crystal, system, theory, remark, result
the fcc Cu(111) / 2 atomic planes of hcp Ti(0001) / fcc Cu(111) junction, "listed from the bottom up, matched at 4:3:4 surface cells, strained by up to 0.4%, each crystal's close-packed rows turned from the last one's by 30° then 30°, the two leads twinned", r2SCAN meta-GGA, this method missed its lab check; an idealized interface; a lower structure may exist, Dupré work of adhesion of the Ti/upper Cu interface 3.30 J/m^2
the B20 CoSi(001) / one sheet of graphene / B20 CoSi(001) junction, "listed from the bottom up, matched at 4:15:4 surface cells, strained by up to 1.5%, each crystal's close-packed rows turned from the last one's by 7° then 7°, taking the sheet's zigzag rows", r2SCAN+rVV10, the same calculation in r2SCAN missed its lab check; an idealized interface; it has moments that may be an artifact; a lower structure may exist, work of adhesion (between the graphene and the upper CoSi) 0.46 J/m²
bcc Mo(110) / MnP-type PdSi(010) junction, "stack order bottom → top, 15:3 coincidence-lattice match, strained by at most 2.6%, twist angle 2° between consecutive crystals' close-packed rows", DFT (PBEsol), the same calculation in r2SCAN missed its lab check; an idealized interface, work of adhesion between the lower Mo and the upper PdSi 3.72 J/m^2
the bcc Mo(110) / CsCl-type RuAl(110) junction, "listed from the bottom up, matched at 11:6 surface cells, strained by up to 0.6%, each crystal's close-packed rows turned from the last one's by 9°", RPBE, the same calculation in r2SCAN missed its lab check; an idealized interface, work of adhesion between the lower Mo and the upper RuAl 3.90 J/m^2
the MnP-type PtSi(010) / 4 atomic planes of hcp Ru(0001) / MnP-type PtSi(010) junction, "listed from the bottom up, matched at 3:16:3 surface cells, strained by up to 3.1%, each crystal's close-packed rows turned from the last one's by 8° then 8°", r2SCAN meta-GGA, this method missed its lab check; an idealized interface; a lower structure may exist, adhesion energy W_ad between the Ru film and the top PtSi 3.47 J/m^2
"Cu/TiN/Cu trilayer of fcc Cu(111) and rock-salt TiN(001), the TiN being 2 atomic planes thick", "bottom-to-top order, 5:3:5 commensurate interface supercell (surface cells per layer), max. strain 2.3%, layer-to-layer twist of close-packed rows 14°, then 14°, top and bottom electrodes aligned", RPBE, the same calculation in r2SCAN missed its lab check; an idealized interface, work of adhesion between the TiN and the upper Cu 0.89 J/m^2
bcc Mo(110) / 4 atomic planes of bcc Ta(110) / fcc Cu(111) junction, "stack listed bottom to top, 7:7:9 surface unit cells, maximum strain 3.9%, twist between close-packed rows of successive crystals 0° then 6°", RPBE, the same calculation in r2SCAN missed its lab check; an idealized interface, work of adhesion (between the lower Mo and the Ta) 5.21 J/m²; Dupré work of adhesion of the Ta/upper Cu interface 2.91 J/m^2
the fcc Ir(111) / D022 Al3Ti(112) junction, "listed from the bottom up, matched at 13:3 surface cells, strained by up to 2.3%, each crystal's close-packed rows turned from the last one's by 21°", r2SCAN meta-GGA, this method missed its lab check; an idealized interface; it has moments that may be an artifact, work of adhesion between the lower Ir and the upper Al3Ti 4.38 J/m^2
fcc Cu(111) / C54 TiSi2(001) junction, "bottom → top, 13:4 surface cells, max. strain 2.4%, θ = 15° between close-packed rows of successive crystals, axes a < b < c", RPBE, the same calculation in r2SCAN missed its lab check; an idealized interface, work of adhesion between the lower Cu and the upper TiSi2 1.93 J/m^2
coincidence interface of Si-terminated CoSi2(111) with bcc Ta(110), "near-coincidence match 5:8, rotated through 24.7°, Ta layer strained in plane by 0.5% and -1.5%", DFT (PBEsol), the same calculation in r2SCAN missed its lab check; an idealized interface, W_ad 3.98 J/m^2
the hcp Os(0001) / bcc Mo(110) junction, "listed from the bottom up, matched at 15:14 surface cells, strained by up to 0.7%, each crystal's close-packed rows turned from the last one's by 11°", r2SCAN meta-GGA, this method missed its lab check; an idealized interface, "interfacial work of adhesion, Mo overlayer on Os 5.21 J/m^2"
the fcc Ir(111) / CsCl-type RuSi(110) junction, "listed from the bottom up, matched at 13:7 surface cells, strained by up to 1%, close-packed rows parallel", DFT (PBEsol), the same calculation in r2SCAN missed its lab check; an idealized interface, work of adhesion between the lower Ir and the upper RuSi 4.20 J/m^2
the MnP-type NiSi(010) / 7 atomic planes of Ti-terminated rock-salt TiN(111) / MnP-type NiSi(010) junction, "listed from the bottom up, matched at 4:15:4 surface cells, strained by up to 3.7%, each crystal's close-packed rows turned from the last one's by 5° then 5°", RPBE, the same calculation in r2SCAN missed its lab check; an idealized interface, adhesive work between TiN and the NiSi above it 3.58 J/m^2
the bcc W(110) / 4 atomic planes of hcp Ti(0001) / bcc W(110) junction, "listed from the bottom up, matched at 15:14:15 surface cells, strained by up to 1.3%, close-packed rows parallel", RPBE, the same calculation in r2SCAN missed its lab check; an idealized interface, Dupré work of adhesion of the Ti/upper W interface 4.53 J/m^2
"Cu/TaN/Cu trilayer of fcc Cu(111) and rock-salt TaN(001), the TaN being 4 atomic planes thick", "bottom-to-top order, 5:3:5 commensurate interface supercell (surface cells per layer), max. strain 2.8%, layer-to-layer twist of close-packed rows 14°, then 14°, top and bottom electrodes aligned", DFT (PBEsol), the same calculation in r2SCAN missed its lab check; an idealized interface, work of adhesion between the TaN and the upper Cu 2.31 J/m^2
fcc Cu(001) / Al-terminated L12 Al3Sc(001) junction, "stack order bottom → top, 13:5 coincidence-lattice match, strained by at most 0.1%, twist angle 15° between consecutive crystals' close-packed rows", r2SCAN meta-GGA, this method missed its lab check; an idealized interface, work of adhesion between the lower Cu and the upper Al3Sc 2.78 J/m^2
coincidence interface of tetragonal MoSi2(110) with bcc Ta(110), "near-coincidence match 3:7, rotated through 24.7°, Ta layer strained in plane by 1.4% and -3.1%", RPBE, the same calculation in r2SCAN missed its lab check; an idealized interface, W_ad 3.81 J/m^2
bcc Mo(110) / C11b Re2Al(103) junction, "listed bottom to top, 6:2 surface-cell match, strain ≤ 2.8%, close-packed rows parallel", DFT (PBEsol), the same calculation in r2SCAN missed its lab check; an idealized interface, work of adhesion between the lower Mo and the upper Re2Al 6.09 J/m^2
coincidence interface of Cu(111) with Mo(110), "near-coincidence match 10:8, rotated through 5.3°, Mo layer strained in plane by 0.3% and -1.7%", RPBE, the same calculation in r2SCAN missed its lab check; an idealized interface, W_ad 2.85 J/m^2
the bcc Mo(110) / one sheet of 2H-MoS2 / bcc Mo(110) junction, "listed from the bottom up, matched at 6:5:6 surface cells, strained by up to 1.5%, each crystal's close-packed rows turned from the last one's by 19° then 19°, taking the sheet's zigzag rows", rev-vdW-DF2, the same calculation in r2SCAN missed its lab check; an idealized interface, work of adhesion (between the 2H-MoS2 and the upper Mo) 1.75 J/m²
fcc Cu(001) / Al-terminated CsCl-type NiAl(001) junction, "stack order bottom → top, 5:4 coincidence-lattice match, strained by at most 0.7%, twist angle 27° between consecutive crystals' close-packed rows", RPBE, the same calculation in r2SCAN missed its lab check; an idealized interface, work of adhesion between the lower Cu and the upper NiAl 2.29 J/m^2
hcp Ru(0001) interlayer of 4 atomic planes between fcc Al(111) leads, "bottom layer first, strain ≤ 3%, close-packed directions parallel, both leads aligned", RPBE, the same calculation in r2SCAN missed its lab check; an idealized interface, Dupré work of adhesion of the Ru/upper Al interface 4.12 J/m^2
B20 CoSi(001) / 7 atomic planes of Ti-terminated rock-salt TiN(111) / B20 CoSi(001) junction, "stack listed bottom to top, 5:12:5 surface unit cells, maximum strain 2.4%, twist between close-packed rows of successive crystals 7° then 7°", r2SCAN meta-GGA, this method missed its lab check; an idealized interface, adhesive work between TiN and the CoSi above it 3.91 J/m^2
bcc W(110) / Ti-terminated C49 TiSi2(010) junction, "listed bottom to top, 9:5 surface-cell match, strain ≤ 1.8%, close-packed rows parallel", DFT (PBEsol), the same calculation in r2SCAN missed its lab check; an idealized interface; a lower structure may exist, work of adhesion between the lower W and the upper TiSi2 4.48 J/m^2
fcc Ir(111) / 4 atomic planes of fcc Rh(111) / fcc Ir(111) junction, "bottom layer first, strain ≤ 0.8%, close-packed directions parallel, both leads aligned", RPBE, the same calculation in r2SCAN missed its lab check; an idealized interface, Dupré work of adhesion of the Rh/upper Ir interface 3.98 J/m^2
the CsCl-type NiAl(110) / C54 TiSi2(001) junction, "listed from the bottom up, matched at 8:5 surface cells, strained by up to 1.9%, each crystal's close-packed rows turned from the last one's by 24°, with a the shortest axis and c the longest", r2SCAN meta-GGA, this method missed its lab check; an idealized interface, W_ad (TiSi2 on NiAl) 2.72 J/m^2
the bcc Mo(110) / 7 atomic planes of Ti-terminated rock-salt TiN(111) / bcc Mo(110) junction, "listed from the bottom up, matched at 10:9:10 surface cells, strained by up to 0.9%, close-packed rows parallel", RPBE, the same calculation in r2SCAN missed its lab check; an idealized interface, work of adhesion between the TiN and the upper Mo 4.41 J/m^2
coincidence interface of Cu(111) with Ru(0001), "near-coincidence match 13:12, rotated through 16.1°, Ru layer strained in plane by -2.7% and -2.7%", DFT (PBEsol), the same calculation in r2SCAN missed its lab check; an idealized interface, W_ad 3.51 J/m^2
coincidence interface of Ru(0001) with two sheets of graphene, "lattice-matched at 13:16 surface cells with a 13.9° twist, mismatch strain of -1% and -1% taken up by graphene", rev-vdW-DF2, the same calculation in r2SCAN missed its lab check; an idealized interface; a lower structure may exist, W_ad 0.57 J/m^2
hcp Ru(0001) / D022 Al3Nb(112) junction, "stack order bottom → top, 13:3 coincidence-lattice match, strained by at most 2%, twist angle 21° between consecutive crystals' close-packed rows", r2SCAN meta-GGA, this method missed its lab check; an idealized interface, work of adhesion between the lower Ru and the upper Al3Nb 4.04 J/m^2
coincidence interface of Si-terminated NiSi2(111) with N-terminated TiN(111), "surface cell ratio 7:12, misorientation 10.9°, ε1 = -2.8% and ε2 = -2.8% in TiN", r2SCAN+rVV10, the same calculation in r2SCAN missed its lab check; an idealized interface; a lower structure may exist; the parted face is only metastable, "W_ad 2.80 J/m^2; ideal work of separation, with no transfer of interfacial atoms between the faces 3.22 J/m^2"
coincidence interface of Ru(0001) with Ti-terminated TiN(111), "surface cell ratio 16:13, misorientation 13.9°, ε1 = 0.3% and ε2 = 0.3% in TiN", r2SCAN meta-GGA, this method missed its lab check; an idealized interface, W_ad 5.19 J/m^2